Calculations on MnAgZn (P4/nmm, #129) with optPBE-vdW yield a calculated band-gap energy of 0.00 eV.
Calculations on a rubidium aluminate(110) slab (I-42d, #122) (thickness t = 7.9 Å) with HSE12s yield a calculated band-gap energy of 4.51 eV.
Calculations on Sr2MgSb2 (Cmc21, #36) with revTPSS yield a calculated band-gap energy of 0.93 eV.
With HSE06+D3(BJ), we obtain for Nb4TeSe3S4 (Pm, #6) a calculated band-gap energy of 0.00 eV.
Calculations on a Mg2Pt(101) slab (I4/mcm, #140) (thickness t = 18.9 Å) with r²SCAN+SOC yield a calculated band-gap energy of 0.00 eV.
With hybrid DFT (HSE06), we obtain for MgInSiN3 (Cc, #9) a calculated band-gap energy of 3.35 eV.
With DFT (PBEsol), we obtain for the (100) surface of MgCd2Hg2S5 (I-4m2) (6.2 Å film) a calculated band-gap energy of 1.22 eV.
With GW (G0W0 from HSE06), we obtain for NaZn2InS4 (Cm, #8) a calculated band-gap energy of 3.14 eV.
Calculations on La3ZnAl3Si2 (P-62m) with HISS yield a calculated band-gap energy of 0.00 eV.
With DD-r²SCANH, we obtain for MgCdZn4S2Se4 (P1, #1) a calculated band-gap energy of 2.97 eV.
With hybrid DFT (HSE06), we obtain for a Ti4InSnC2(11-20) slab (P-6m2, #187) (thickness t = 7.8 Å) a calculated band-gap energy of 0.00 eV.
With WC, we obtain for the (100) surface of Nb3Al2 (P4/mbm) (17.4 Å film) a calculated band-gap energy of 0.00 eV.
Calculations on a Ti2Nb2CN3(110) slab (P4/mmm, #123) (thickness t = 10.8 Å) with r²SCAN+D3(BJ) yield a calculated band-gap energy of 0.00 eV.
With GW (G0W0 from r²SCAN), we obtain for a two-dimensional (2D) nanosheet of Hf4ZrSe10 (C2/m, #12) (2-layer slab) a calculated band-gap energy of 1.53 eV.
Calculations on a KMoPO5Cl(100) slab (P4/nmm, #129) (thickness t = 9.7 Å) with hybrid DFT (HSE06) yield a calculated band-gap energy of 2.55 eV.
With r²SCAN+rVV10, we obtain for a Sc3CoCu2(101) slab (P4/mmm, #123) (thickness t = 9.0 Å) a calculated band-gap energy of 0.00 eV.
Calculations on Pu4AsP3 (Pm-3m, #221) with hybrid DFT (HSE06) yield a calculated band-gap energy of 0.00 eV.
Calculations on a Mg2ZrTi(110) slab (P4mm, #99) (thickness t = 10.5 Å) with DFT-LDA yield a calculated band-gap energy of 0.00 eV.
With r²SCAN+rVV10, we obtain for Na3AuCo4O8 (Imm2, #44) a calculated band-gap energy of 1.27 eV.
With hybrid DFT (HSE06), we obtain for TaNbZn2 (P4mm, #99) a calculated band-gap energy of 0.00 eV.
With DFT (r2SCAN), we obtain for Na2RaSnSe4 (I-42m, #121) a calculated band-gap energy of 2.31 eV.
Calculations on the (101) surface of Nb4NiP (P4/mcc) (3.8 Å film) with DFT (PBEsol) yield a calculated band-gap energy of 0.00 eV.
With hybrid DFT (HSE06), we obtain for a MnFe2Co3(110) slab (P4/mmm, #123) (thickness t = 8.0 Å) a calculated band-gap energy of 0.00 eV.
Calculations on a La3Pt2Si4(001) slab (C2/m, #12) (thickness t = 8.3 Å) with DFT (r2SCAN) yield a calculated band-gap energy of 0.00 eV.